Crystal; Case; Theory; Remark; Result
hydroxylated (101) face of α-cristobalite SiO2 with 4.9 OH nm⁻² present as single silanols; "band of the antisymmetric Hf-Cl stretch of Cl bonded to Hf (mixed with the skeletal bend at Hf bonded to two Cl and three O; 2 modes per cell) at the reacting site after the step O-HfCl3* + iPrOH → O-HfCl2(OiPr)* + HCl (earlier: HfCl4 binds at O-H and loses Cl as HCl), simulation cell of 1.6 nm²"; rev-vdW-DF2; "such values missed their lab check in r2SCAN+rVV10; the product may have lower forms; less sure, as it couples to atoms that were held"; harmonic wavenumber (intensity-weighted mean) 334 cm-1
amorphous oxide of Ga and Zn in the atomic ratio 1:5; O atom (neighbours Zn at 1.95 Å (which has 4 O), Zn at 1.95 Å (4 O), Zn at 1.98 Å (4 O), Zn at 2.06 Å (5 O)), quenched structure 2, no defects, broadening of 1 eV, energy axis shifted so the ZnO peak matches experiment; r²SCAN with a full core hole; "not checked against measurements; a learned potential made the glass"; "peak cross-section of the O K-edge absorption (1st of 3 peaks) 0.94 Mb; peak cross-section of the O K-edge absorption (2nd of 3 peaks) 1.05 Mb; peak cross-section of the O K-edge absorption (3rd of 3 peaks) 0.56 Mb"